Computed values

calcium nickel phosphide CaNi4P2 (R-3m, rhombohedral) by r²SCAN → ρλ product along the least favorable axis 73.5 ×10⁻¹⁶ Ω m², current spin polarization 0.0 %
Pd4Bi (Imma) by r²SCAN → unscreened free-carrier plasma energy ħω_p 2.72 eV, lowest of the three principal unscreened plasma energies 2.50 eV, Q_LSP (−ε′/ε″) at 633 nm 0.28, solar absorptivity of the opaque material 37 %, daylight transmission at 10 nm thickness 21 %, width of the hyperbolic region 0.00 eV
YZrPt2 intermetallic (Amm2, orthorhombic) by r²SCAN → E_form -1.22 eV/atom
PuSe2IBr (P-1, triclinic) by r²SCAN+rVV10 → E_form -1.20 eV/atom